{"formula": "wurtzite AlN", "sg": "P63mc", "case": "Y on Al's site next to a vacancy of N, charge +2, spin 1/2, about Cs symmetry, nucleus: Al with 4 N at 1.86 to 1.91 Å, 2.92 Å from the atom with the most spin, mean of 2 alike", "xc": "PBEsol on HSE06 geometries", "remark": "the isotropic part lacks core polarization", "isotropic ²⁷Al HFCC [MHz]": 10.1, "b(²⁷Al) = (A∥ − A_iso)/2 [MHz]": 0.69}
{"formula": "alpha-Al₂O₃", "sg": "R3̄c", "case": "Na_Al, charge +1, spin 3/2, about C3 symmetry, nucleus: Al with 6 O at 1.81 to 2.03 Å, 1.88 Å from the atom with the most spin, mean of 3 alike", "xc": "HSE06", "remark": "the ground state is unsure; the isotropic part lacks core polarization", "isotropic ²⁷Al HFCC [MHz]": -9.23, "b(²⁷Al) = (A∥ − A_iso)/2 [MHz]": 0.36}